Simulation summary

GaHf2N (R3m, no. 160), (11-20) facet, film thickness 6.3 Å by DFT (r2SCAN) -> mean NN distance 2.239 Å, film thickness (nucleus to nucleus) 4.805 Å, shortest nearest-neighbor distance 2.056 Å
AgCd2GaS4 (I-42m, no. 121), (100) facet, film thickness 5.7 Å by hybrid DFT (HSE06) -> mean NN distance 2.318 Å, film thickness (nucleus to nucleus) 5.891 Å, shortest nearest-neighbor distance 2.203 Å
AsBaFMg (P4/nmm, no. 129), (100) facet, film thickness 10.9 Å by hybrid DFT (HSE06) -> mean NN distance 2.586 Å, film thickness (nucleus to nucleus) 8.817 Å, shortest nearest-neighbor distance 2.499 Å
As2HfMn4 (P4_2/mnm, no. 136), (100) facet, film thickness 10.4 Å by DFT (PBEsol) (remark: doubtful) -> mean NN distance 2.426 Å, film thickness (nucleus to nucleus) 10.04 Å, shortest nearest-neighbor distance 2.325 Å
Al2Au2LaZn (P-3m1, no. 164), (11-20) facet, film thickness 8.8 Å by DFT (r2SCAN) -> mean NN distance 2.690 Å, film thickness (nucleus to nucleus) 6.692 Å, shortest nearest-neighbor distance 2.522 Å
Co3Ag2Al (C2/m), (100) surface, 4.1 Å film by DFT (PBEsol) -> mean NN distance 2.461 Å, film thickness (nucleus to nucleus) 3.257 Å, shortest nearest-neighbor distance 2.341 Å
N5Ti3Zr2 (Immm, no. 71), (010) facet, film thickness 4.4 Å by DFT (r2SCAN) -> mean NN distance 2.106 Å, film thickness (nucleus to nucleus) 2.716 Å, shortest nearest-neighbor distance 2.061 Å
Hf2Mg3N6Ti, (100)-oriented film, ~13 Å thick, indexed on the ordered crystal's axes, outermost Mg replaced by Mn by DFT (PBEsol) -> mean NN distance 2.120 Å, z_max − z_min of the atomic positions 10.94 Å, separation between a replacement atom and the closest atom in the rest of the thin film 2.069 Å
Ba3Pd2Ga2 (Immm), (100) surface, 8.7 Å film by DFT (r2SCAN) -> mean NN distance 2.843 Å, film thickness (nucleus to nucleus) 7.209 Å, shortest nearest-neighbor distance 2.451 Å
CrNa3O4, (100)-oriented film, ~10 Å thick, indexed on the ordered crystal's axes, outermost O replaced by Se by DFT (PBEsol) -> mean NN distance 1.992 Å, z_max − z_min of the atomic positions 9.907 Å, separation between a replacement atom and the closest atom in the rest of the thin film 2.298 Å
FrVTe2 (C2/c), (001) surface, 11.3 Å film by DFT (r2SCAN) -> mean NN distance 2.945 Å, film thickness (nucleus to nucleus) 10.81 Å, shortest nearest-neighbor distance 2.482 Å
IrNb4Ti4 (I4/mmm, no. 139), (100) facet, film thickness 9.6 Å by DFT (r2SCAN) -> mean NN distance 2.692 Å, film thickness (nucleus to nucleus) 7.918 Å, shortest nearest-neighbor distance 2.600 Å